- CoNiB2 in Pmn21, -1.5% uniaxial strain along [100]: PW91 calculated energy band gap 0.00 eV
- ordered InP0.5As0.5 in Pmm2: PBEsol (remark: doubtful: the gap is so narrow that the bands may be crossed or inverted) calculated energy band gap 0.05 eV
- CsKTeCl6 in F-43m, -2% [110] uniaxial strain: HSE06@PBE calculated energy band gap 3.43 eV
- zinc-blende gallium(III) phosphide: GW (G0W0 from LDA) calculated energy band gap 2.33 eV; vs measured: band gap = 2.25 eV (zincblende, indirect)